DFT results

[RPBE on rescaled r2SCAN geometries] Ni3Al (trinickel aluminide) in Pm-3m, N in an interstitial position (N_{i}), p(NH3) = p(H2) = 1 bar, assuming no compound formation (remark: not checked against measurements; run without spin, though r2SCAN would give the crystal moments): log10 of the nitrogen solubility (atoms per host atom) at 100 °C = -8.9, log10 of the nitrogen solubility (atoms per host atom) at 400 °C = -4.7, log10 of the nitrogen solubility (atoms per host atom) at 800 °C = -2.6
[DFT (r2SCAN)] Re (rhenium) in P63/mmc, N in an interstitial position (N_{i}), p(NH3) = p(H2) = 1 bar, assuming no compound formation (remark: this method missed its lab check on heats of solution): log10 of the nitrogen solubility (atoms per host atom) at 100 °C = -10.6, log10 of the nitrogen solubility (atoms per host atom) at 400 °C = -5.4, log10 of the nitrogen solubility (atoms per host atom) at 800 °C = -2.8
[PBEsol on rescaled r2SCAN geometries] MoP (molybdenum monophosphide) in P-6m2, N in an interstitial position (N_{i}), p(NH3) = p(H2) = 1 bar, assuming no compound formation (remark: not checked against measurements): log10 of the nitrogen solubility (atoms per host atom) at 100 °C = -45.4, log10 of the nitrogen solubility (atoms per host atom) at 400 °C = -24.7, log10 of the nitrogen solubility (atoms per host atom) at 800 °C = -15.0
[DFT (r2SCAN)] Os (osmium) in P63/mmc, N in an interstitial position (N_{i}), p(NH3) = p(H2) = 1 bar, assuming no compound formation (remark: this method missed its lab check on heats of solution): log10 of the nitrogen solubility (atoms per host atom) at 100 °C = -52.4, log10 of the nitrogen solubility (atoms per host atom) at 400 °C = -28.6, log10 of the nitrogen solubility (atoms per host atom) at 800 °C = -17.3